{"compound": "MgCd4STe4", "space_group": "I-4m2", "method": "SevenNet-l3i5 (machine-learned potential)", "Hill-averaged shear modulus GH [GPa]": 12.41, "modulus of elasticity (Hill average) [GPa]": 33.52, "elastic tensor component C11 [GPa]": 58.41, "elastic tensor component C12 [GPa]": 22.15, "elastic tensor component C13 [GPa]": 32.32, "elastic tensor component C33 [GPa]": 45.80}